DFT results

We ran r2SCAN+rVV10 with PBEsol's Born charges and ε∞ on perovskite-type RbNbO3 in Amm2 (remark: this method missed its lab check; the perovskite cell is probably only metastable; a very soft mode makes the permittivity uncertain along one axis; the soft mode is very sensitive to the pseudopotentials; the cell is polar, so this may be a frozen ferroelectric's response; one mode may be slightly unstable) and found that its static dielectric constant κ (at 0 K) is 411.0.
When Sr4Sn3O10 in P21/c is calculated with PBEsol (remark: the Ruddlesden-Popper cell can't hold tilts that may lower it), the static dielectric constant κ (at 0 K) is 16.6.